{"compound": "AlN(10-10) + 13.0 Cl/nm² (adsorbed on the bare surface)", "system": "0.93 nm² cell", "method": "r2SCAN+rVV10", "remark": "a rebuilt layer, which a real surface needn't reach", "mean Bader charge of added Cl bonded to 1 Al [e]": -0.80, "mean length of the Cl-Al bonds formed by added Cl with Al coordination number 1 [Å]": 2.104}
{"compound": "(0001) surface of β-Si3N4 bearing 6.0 OH and 6.0 NH per nm², after 2.0 OH per nm² were replaced by F", "system": "1.50 nm² cell", "method": "r2SCAN+rVV10", "remark": "the starting surface has a lower form", "mean Bader charge of added F bonded to 1 Si [e]": -0.88, "mean length of the F-Si bonds formed by added F with Si coordination number 1 [Å]": 1.594}
{"compound": "Ge(100) slab with Br surface coverage of 4.7 atoms per square nanometre, built from the bare p(2×2) surface with buckled dimers", "system": "1.28 nm² cell", "method": "r2SCAN+rVV10", "mean Bader charge of added Br bonded to 1 Ge [e]": -0.43, "mean length of the Br-Ge bonds formed by added Br with Ge coordination number 1 [Å]": 2.315}
{"compound": "hydroxylated bixbyite Y2O3(111), with 3.1 bridging OH per nm², after adsorbing 3.1 HF per nm²", "system": "1.94 nm² cell", "method": "r2SCAN+rVV10", "remark": "a rebuilt layer, which a real surface needn't reach", "mean Bader charge of added H bonded to 1 O [e]": 0.57, "mean length of the H-O bonds formed by added H with O coordination number 1 [Å]": 0.964}
{"compound": "S-covered Al(110) at a coverage of 17.8 S atoms/nm², starting from the clean surface", "system": "0.90 nm² cell", "method": "r2SCAN+rVV10", "remark": "a rebuilt layer, which a real surface needn't reach", "average Bader partial charge on added S with 3-fold Al coordination and at least one bonded Al more than 0.6 Å above it [e]": -1.63, "average S-Al bond length for added S bonded to 3 Al (at least one of them more than 0.6 Å above the S) [Å]": 2.328}
{"compound": "restructured bare (001) surface of monoclinic HfO2 following uptake of 0.9 HCl per nm²", "system": "1.05 nm² cell", "method": "r2SCAN+rVV10", "mean Bader charge of added H bonded to 1 O [e]": 0.61, "mean length of the H-O bonds formed by added H with O coordination number 1 [Å]": 0.962}
{"compound": "Si(111) with one H on every top Si atom after H→Cl exchange of 2.6 per nm²", "system": "1.15 nm² cell", "method": "r2SCAN+rVV10", "mean Bader charge of added Cl bonded to 1 Si [e]": -0.77, "mean length of the Cl-Si bonds formed by added Cl with Si coordination number 1 [Å]": 2.084}
{"compound": "fully dehydroxylated, siloxane-bridged α-quartz SiO2(0001) following uptake of 3.5 HBr/nm² on the clean surface", "system": "1.44 nm² cell", "method": "r2SCAN+rVV10", "remark": "a rebuilt layer, which a real surface needn't reach", "mean Bader charge of added H bonded to 1 O [e]": 0.62, "mean length of the H-O bonds formed by added H with O coordination number 1 [Å]": 0.965}
{"compound": "previously adsorbate-free (100) face of MgO loaded with 0.7 HF per square nanometer", "system": "1.41 nm² cell", "method": "r2SCAN+rVV10", "mean Bader charge of added F bonded to 1 Mg [e]": -0.86, "mean length of the F-Mg bonds formed by added F with Mg coordination number 1 [Å]": 1.939}
{"compound": "hydroxyl-terminated monoclinic ZrO2(-111) with 4.5 bridging OH/nm², loaded with 1.5 HCl/nm²", "system": "1.33 nm² cell", "method": "r2SCAN+rVV10", "remark": "a rebuilt layer, which a real surface needn't reach", "mean Bader charge of added Cl bonded to 1 Zr [e]": -0.74, "mean length of the Cl-Zr bonds formed by added Cl with Zr coordination number 1 [Å]": 2.602}
{"compound": "initially bare Mo(110), after adsorbing 1.2 H per nm²", "system": "0.84 nm² cell", "method": "r2SCAN+rVV10", "mean Bader charge of added H bonded to 3 Mo [e]": -0.50, "mean length of the H-Mo bonds formed by added H with Mo coordination number 3 [Å]": 1.996}
{"compound": "HF/β-Ga2O3(010) (reconstructed, initially bare, HF coverage 7.3 nm⁻²)", "system": "1.37 nm² cell", "method": "r2SCAN+rVV10", "remark": "a rebuilt layer, which a real surface needn't reach", "mean Bader charge of added F bonded to 1 Ga [e]": -0.75, "mean length of the F-Ga bonds formed by added F with Ga coordination number 1 [Å]": 1.796}
{"compound": "fluorinated In2O3(111) (bixbyite), 3.4 bridging F per nm², after replacing each of 1.7 O per nm² with 2 F", "system": "1.78 nm² cell", "method": "r2SCAN+rVV10", "mean Bader charge of added F bonded to 2 In [e]": -0.77, "mean length of the F-In bonds formed by added F with In coordination number 2 [Å]": 2.207}
{"compound": "OH-bearing a-Al2O3 + 1.8 HCl(ads)/nm² in a rearranged geometry", "system": "1.11 nm² cell", "method": "r2SCAN+rVV10", "remark": "a rebuilt layer, which a real surface needn't reach; one patch of a glass that a learned potential made", "mean Bader charge of added H bonded to 1 O [e]": 0.61, "mean length of the H-O bonds formed by added H with O coordination number 1 [Å]": 0.967}
{"compound": "N-covered Ir(111) at a coverage of 5.2 N atoms/nm², starting from the clean surface", "system": "0.76 nm² cell", "method": "r2SCAN+rVV10", "mean Bader charge (added N bonded to 3 Ir, in an hcp hollow) [e]": -0.76, "mean N-Ir bond length (added N bonded to 3 Ir, in an hcp hollow) [Å]": 1.942}
{"compound": "wurtzite ZnO(0001) hydroxylated with 5.6 bridging OH per nm², after adsorption of 1.8 HCl per nm²", "system": "1.08 nm² cell", "method": "r2SCAN+rVV10", "remark": "a rebuilt layer, which a real surface needn't reach; the polar slab has an unscreened field", "mean Bader charge of added Cl bonded to 1 Zn [e]": -0.71, "mean length of the Cl-Zn bonds formed by added Cl with Zn coordination number 1 [Å]": 2.292}
{"compound": "NiAl(110) + 4.3 S/nm² (adsorbed on the bare surface)", "system": "0.92 nm² cell", "method": "r2SCAN+rVV10", "mean Bader charge (added S bonded to 2 Al and 2 Ni) [e]": -1.09, "mean S-Ni bond length (added S bonded to 2 Al and 2 Ni) [Å]": 2.245, "mean S-Al bond length (added S bonded to 2 Al and 2 Ni) [Å]": 2.464}
{"compound": "Cl-covered Ru(0001) at a coverage of 1.3 Cl atoms/nm², starting from the clean surface", "system": "0.76 nm² cell", "method": "r2SCAN+rVV10", "average net Bader charge of Cl adatoms in fcc hollows, each bound to 3 Ru [e]": -0.49, "mean bonded Cl–Ru interatomic distance for added chlorine occupying an fcc hollow and attached to 3 Ru [Å]": 2.477}
{"compound": "Si0.5Ge0.5(100)-(2×1), with one H on each dimer atom, after replacing 1.6 H per nm² by Cl", "system": "1.23 nm² cell", "method": "r2SCAN+rVV10", "remark": "one random arrangement of the alloy", "mean Bader charge of added Cl bonded to 1 Si [e]": -0.78, "mean length of the Cl-Si bonds formed by added Cl with Si coordination number 1 [Å]": 2.079}
{"compound": "initially bare Ni(111), after adsorbing 19.2 Cl per nm²", "system": "0.62 nm² cell", "method": "r2SCAN+rVV10", "remark": "a lower structure may exist; a rebuilt layer, which a real surface needn't reach", "mean Bader charge of added Cl bonded to 2 Ni [e]": -0.55, "mean length of the Cl-Ni bonds formed by added Cl with Ni coordination number 2 [Å]": 2.264}
{"compound": "O-covered Pt(111) at a coverage of 3.7 O atoms/nm², starting from the clean surface", "system": "0.80 nm² cell", "method": "r2SCAN+rVV10", "remark": "r2SCAN+rVV10's magnetism here may be an artefact", "average net Bader charge of O adatoms in fcc hollows, each bound to 3 Pt [e]": -0.73, "mean bonded O–Pt interatomic distance for added oxygen occupying an fcc hollow and attached to 3 Pt [Å]": 2.019}
{"compound": "otherwise bare NiSi(010) slab (Pnma, with b the smallest lattice parameter) carrying 7.1 I adatoms per nm²", "system": "1.13 nm² cell", "method": "r2SCAN+rVV10", "remark": "a rebuilt layer, which a real surface needn't reach; the starting surface has a lower form", "mean Bader charge of added I bonded to 1 Si [e]": -0.51, "mean length of the I-Si bonds formed by added I with Si coordination number 1 [Å]": 2.461}
{"compound": "S-covered Cu(110) at a coverage of 2.8 S atoms/nm², starting from the clean surface", "system": "0.72 nm² cell", "method": "r2SCAN+rVV10", "mean Bader charge of added S bonded to 5 Cu [e]": -0.75, "mean length of the S-Cu bonds formed by added S with Cu coordination number 5 [Å]": 2.356}
{"compound": "anatase TiO2(101) with 2.6 HCl per nm² adsorbed on the clean surface", "system": "1.16 nm² cell", "method": "r2SCAN+rVV10", "mean Bader charge of added H bonded to 1 O [e]": 0.63, "mean length of the H-O bonds formed by added H with O coordination number 1 [Å]": 0.966}